Simulation summary

r2SCAN run on (107)-oriented tetragonal CuPd2Ca surface [I4/mmm] finished: work function = 3.37 eV
r2SCAN run on (10-17)-oriented rhombohedral Pm4SrS5 surface [R-3m] finished: work function = 2.65 eV
r2SCAN run on Nd2Co3Al9 [Cmcm], (310) surface, no spin finished: work function = 3.33 eV
r2SCAN run on (011)-oriented orthorhombic TiHf2N2 surface [Immm] finished: work function = 3.41 eV
PBEsol run on (113)-oriented tetragonal AlZn2Hf surface [P4/mmm] finished: work function = 4.04 eV
r2SCAN run on (110)-oriented tetragonal Au4Sc surface [I4/m] finished: work function = 4.79 eV
r2SCAN run on michenerite (PdBiTe), (201) surface finished: work function = 4.60 eV
r2SCAN run on Hf2CoP [P21/m], (012) surface, no spin finished: work function = 3.95 eV
r2SCAN run on (131)-oriented orthorhombic IrMn2 surface [Cmmm] finished: work function = 4.75 eV
r2SCAN run on (311)-oriented cubic TiNi2Si surface [Fm-3m], no spin finished: work function = 4.06 eV
r2SCAN run on (203)-oriented tetragonal LaBaO surface [P4/nmm] finished: work function = 2.31 eV
r2SCAN run on (110)-oriented orthorhombic ZrHfN surface [Pmn2_1] finished: work function = 3.20 eV
r2SCAN run on (0001)-oriented hexagonal ordered Hf0.25Zr0.75 surface [P6_3/mmc] finished: work function = 4.28 eV
r2SCAN+rVV10 run on (01-12)-oriented trigonal SnTe5 surface [P-3m1] finished: work function = 4.90 eV
r2SCAN run on (103)-oriented tetragonal Ir2NbTi surface [P4/mmm] finished: work function = 4.05 eV
r2SCAN run on CeIr3 [R-3m], (0001) surface finished: work function = 3.19 eV